First-principles data

PET-MAD-S 1.6 (machine-learned potential) predicts that TiN (titanium mononitride) (remark: without LO-TO splitting) has a highest Γ-point phonon frequency of 535 cm⁻¹.